hexagonal SrPdP(112̄0) (No. 194), thickness t = 10.2 Å | BLYP | workfunction 3.34 eV
CaO2 (Pna21), (100) surface, 14.0 Å film | r²SCAN | surface formation energy 1.32 J m-2
trigonal K₂MgCoH₆(112̄0) (No. 164), thickness t = 11.5 Å | GGA-PBEsol | DOS within ~0.2 eV of EF 0.307 states/eV per atom
monoclinic Ga₂V₂O₇(010) (No. 12), thickness t = 8.5 Å | r²SCAN+rVV10 | electron affinity 4.94 eV
rhombohedral K₂B₂ZrO₆ (No. 166), Ca(K), 1/8 substitution | r²SCAN | calculated maximum gap around the Fermi energy 4.058 eV | calculated highest occupied to lowest unoccupied eigenvalue gap 0.078 eV
cubic NpCo₂ (No. 227), v(Co)⁰, simulation box of 24 atoms | GGA-PBEsol | spin polarization near EF 25.82 %
monoclinic CaAlSiN₃(100) (No. 4), thickness t = 4.9 Å | r²SCAN+D3(BJ) | ionization energy 3.43 eV
cubic ZrPtPdIn(110) (No. 216), thickness t = 9.3 Å | GGA-PBEsol | surface formation energy 1.47 J m-2
tetragonal Ti₂Ge(001) (No. 129), thickness t = 14.2 Å | optB88-vdW | DOS within ~0.2 eV of EF 0.863 states/eV per atom
hexagonal Ti₂GaN(101̄0) (No. 194), thickness t = 5.2 Å | r²SCAN | surface formation energy 2.35 J m-2
InGa3PAs3 (R3m), (11-20) surface, 10.1 Å film | HSE | ionization energy 5.39 eV
tetragonal Hf₄AlP (No. 97) | HISS | DOS within ~0.2 eV of EF 0.267 states/eV per atom